First-principles data

Compound; Symmetry; System; Functional; Frequency of the lowest Γ-point optical mode (negative values denote imaginary frequencies) [1/cm]
tetragonal MgYScPt2; I-4m2, tetragonal; +1.5% isotropic strain within the (001) plane; PBEsol; 59.20